First-principles data

HSE06 + Boltzmann transport with a constant mean free path gives BaGaGe [P63/mmc] (r2SCAN structure) (remark: the same calculation in r2SCAN missed its lab check) a 1/(e·abs(mean R_H)) at 295 K of 2.13 ×10²² cm⁻³ and a carrier Hall mobility normalised to a mean free path of 1 nm at 295 K of 1.14 cm²/Vs.